Compound; Case; Method; Lattice constant a [Å]; Mean distance from the doped site to its 12 nearest neighbours [Å]; Change in volume per atom [%]
Cu; aluminum on a lattice site, 1/27 substitution; r2SCAN meta-GGA; 3.590; 2.548; 0.949